{"compound": "Na3NbS2Se2", "space_group": "No. 42", "method": "DFT (LDA)", "mean electron mass [electron masses]": 1.40}
{"compound": "MgTiRhGa", "space_group": "F-43m", "method": "DFT-r2SCAN", "energy of formation [eV per atom]": -0.58}
{"compound": "Li2MgSnTe4", "space_group": "No. 10", "method": "DFT-r2SCAN", "density of states within about 0.2 eV of the Fermi level [states/eV per atom]": 0.382}
{"compound": "AlCdTi6Zn4", "space_group": "No. 12", "method": "DFT-PBEsol", "mean distance from Cd to its 12 nearest neighbours [Å]": 2.821, "mean distance from Al to its 12 nearest neighbours [Å]": 2.799}
{"compound": "ruthenium", "system": "under uniaxial strain of -1.5% in the [11-20] direction", "method": "DFT-r2SCAN", "lowest optical phonon at the zone centre (negative if imaginary) [cm⁻¹]": 194.5}
{"compound": "Be2Zn4Se2TeS3", "space_group": "Cm", "method": "DFT-r2SCAN", "hole mass (harmonic mean over directions) [m_e]": 0.371, "highest zone-centre vibration of the computed cell [cm⁻¹]": 526.0, "energy of mixing from BeZn2SeTe2 and BeZn2SeS2 in the P3m1 structure [meV/atom]": 5.179}
{"compound": "La3P2", "space_group": "C2/m", "method": "DFT-r2SCAN", "volume [Å³ per atom]": 32.4}
{"compound": "GeIrTi", "space_group": "No. 194", "method": "DFT-HSE06", "remark": "doubtful: it includes the strain energy of another functional's geometry", "energy of formation [eV per atom]": -0.80}
{"compound": "Cd2CuO6Zn3", "space_group": "No. 146", "method": "DFT (LDA)", "density of states within about 0.4 eV of the Fermi level [states/eV per atom]": 0.353, "spin polarisation near the Fermi level [%]": -54.29, "largest spin moment on one atom [μB]": 0.562}
{"compound": "LaYNi4In2", "space_group": "P-6m2", "method": "DFT-r2SCAN", "lattice constant a [Å]": 4.402, "lattice constant c [Å]": 8.955, "density [g/cm³]": 7.647, "mean distance to the nearest neighbour [Å]": 2.650}
{"compound": "AuZn5", "space_group": "No. 189", "method": "MACE-MPA-0 (machine-learned potential)", "remark": "without LO-TO splitting", "top optical phonon [cm⁻¹]": 160}
{"compound": "cristobalite-type NOP", "space_group": "No. 24", "system": "under uniaxial strain of +1.6% in the [100] direction", "method": "PET-OMat-S (machine-learned potential)", "energy relative to the unstrained cell [meV/atom]": 0.944, "uniaxial stress, positive in tension [GPa]": 1.442}
{"compound": "ordered Hf0.5Ti0.5S2", "space_group": "No. 31", "method": "DFT-PBEsol", "volume [Å³ per atom]": 21.1}
{"compound": "ordered Mg0.5Hg0.5Se", "space_group": "No. 122", "method": "DFT-r2SCAN", "remark": "without LO-TO splitting", "top optical phonon [cm⁻¹]": 288}
{"compound": "Ti3Au", "space_group": "P4/mmm", "system": "+2% biaxial strain in the (001) plane, other dimensions held", "method": "EAM (force field)", "remark": "doubtful: it relaxed to a cell whose proportions differ from the given one's by over 8%", "energy relative to the unstrained cell [meV/atom]": 9.286, "mean in-plane stress, positive in tension [GPa]": 3.941}
{"compound": "ordered Ba0.5Ca0.5F", "space_group": "No. 166", "system": "under uniaxial strain of +1.6% in the [11-20] direction", "method": "DFT-r2SCAN", "remark": "without LO-TO splitting", "top optical phonon [cm⁻¹]": 312}